Q: What does GGA-PBEsol give for ScTi3O4 (scandium titanium oxide) in Cmmm, No. 65?
A: The energy of formation is -2.6 eV/atom.

Task: estimate the revPBE result for Li2YBiS4 (lithium yttrium bismuth sulfide) in C2/m, No. 12.
Answer: energy of formation -1.3 eV/atom